| Formula | Symmetry | System | experiment | Theory | Result |
|---|---|---|---|---|---|
| In3Ga2As5 | Cm | -3% biaxial strain in the (100) plane, other dimensions held | - | MACE-MPA-0+D3(BJ) (machine-learned potential) | strain energy Es 22.00 meV per atom; average in-plane stress (tensile positive) -4.767 GPa |
| hexagonal InSn | P63/mmc, hexagonal | - | - | DFT (PBEsol) | mean atomic volume 28.0 A^3/atom |
| GaTe | F-43m | - | GaTe (monoclinic, C2/m): density = 5.44 g/cm³ | rev-vdW-DF2 | volumetric mass density 4.610 g/cm^3; mean nearest-neighbour distance 2.847 angstrom; cell length a 6.576 angstrom; shortest Ga nearest-neighbor distance 2.847 angstrom |
| monoclinic YScTa2O8 | C2, monoclinic | - | - | MACE-MPA-0 (machine-learned potential) | softest optical mode frequency at q = 0 (negative if unstable) 97.25 cm⁻¹ |